Calculated properties

Ta4CrCo7 in P2/m, far configuration | DFT-PBEsol | closest separation of the Cr atom pair: 4.695 Å
CrFe8Ga3 in P1, far configuration | DFT-PBEsol (remark: doubtful) | closest separation of the Cr atom pair: 4.119 Å